According to DFT (PBEsol), the (1 0 0) surface of PtNaCsAs2 (space group Cmcm) (6.8 Å thick film) has an electron affinity of 1.10 eV.
At the PBEsol+D3 level, a sheet of In3Ga5Se4S4 (space group Pm) (2 layers) (remark: doubtful) shows an electron affinity of 4.13 eV.
According to DFT (r2SCAN), a neutral missing In atom in a sheet of ordered In0.25Ga0.75Se (32-atom simulation cell) (remark: doubtful) has an electron affinity of 5.98 eV.
According to HSE06@PBE, a 2D form of Sn3S2Se4 (space group C2/m) (thickness of 2 layers) has an electron affinity of 5.02 eV.
At the DFT (PBEsol) level, the (0 0 1) surface of lead(IV) sulfide (space group Pnnm) (10.9 Å thick film) shows an electron affinity of 3.91 eV.
At the mBEEF level, the (1 0 0) surface of cadmium diarsenide (space group Pna2_1) (10.3 Å thick film) shows an electron affinity of 3.53 eV.
According to hybrid DFT (HSE06), the (010) surface of MgZn2S3 (space group Imm2) (17.4 Å film) has an electron affinity of 3.39 eV.
At the DFT (PBEsol) level, the (010) surface of LiCNS (space group Pnma) (9.1 Å film) shows an electron affinity of 2.38 eV.
At the TASK level, the (1 0 0) surface of Sc5Y2N7 (space group C2/m) (10.2 Å thick film) shows an electron affinity of 1.12 eV.
According to HISS+SOC, the (1 0 0) surface of InKTe2 (space group I4/mcm) (4.3 Å thick film) has an electron affinity of 3.06 eV.
At the optB88-vdW level, the (0 1 0) surface of Tl3Cs2Cl5 (space group C2/m) (9.1 Å thick film) shows an electron affinity of 1.63 eV.
At the hybrid DFT (HSE06) level, the (11-20) surface of ordered Mg0.2Cd0.8Se0.4Te0.6 (space group R3m) (8.9 Å thick film) shows an electron affinity of 3.77 eV.
According to DFT (r2SCAN), the (0 1 0) surface of VCa2O4 (space group Pbam) (13.7 Å thick film) has an electron affinity of 1.81 eV.
According to mBEEF, the (1 0 0) surface of magnesium sesquicarbide (space group C2/m) (14.0 Å thick film) has an electron affinity of 3.08 eV.
According to DFT (LDA), the (11-20) surface of CaHSBr (space group P63mc) (6.5 Å film) has an electron affinity of 2.53 eV.
At the DFT (PBEsol) level, the (1 0 0) surface of MgBaO2 (space group P4/nmm) (5.9 Å thick film) shows an electron affinity of 1.53 eV.
At the hybrid DFT (HSE06) level, the (1 0 0) surface of AlFeLa2O6 (space group I4/m) (5.4 Å thick film) (remark: not the ground state) shows an electron affinity of 2.58 eV.
At the hybrid DFT (HSE06) level, the (0 0 1) surface of AuCs3Ge4 (space group Pmmn) (12.2 Å thick film) shows an electron affinity of 2.16 eV.
At the hybrid DFT (HSE06) level, the (0 1 0) surface of TiNiLa2O6 (space group P2_1/c) (8.3 Å thick film) shows an electron affinity of 2.52 eV.
At the HSEsol level, the (1 0 0) surface of imiterite HgAg2S2 (11.6 Å thick film) shows an electron affinity of 4.59 eV.
At the DFT (LDA) level, the (0 1 0) surface of silver gallium telluride (space group P2_1/c) (8.2 Å thick film) shows an electron affinity of 4.17 eV.
At the DFT (PBEsol) level, the (0 1 0) surface of GaRbP (space group C2/m) (9.9 Å thick film) shows an electron affinity of 1.99 eV.
According to r²SCAN+rVV10, a 2D form of 2H-cadmium(II) iodide (thickness of 4 layers) has an electron affinity of 3.83 eV.
At the hybrid DFT (HSE06) level, the (1 0 0) surface of ordered Sr0.5Ca0.5TiO3 (space group I-42m) (5.4 Å thick film) shows an electron affinity of 1.80 eV.